First-principles data

1. MoS3SeTa (#26): HSE06 calculated E_gap 0.00 eV